Calculated properties

Formula  Space group  Theory  Calculated electronic band gap [eV]
Cs2AgAlC6  Amm2  evGW0  5.13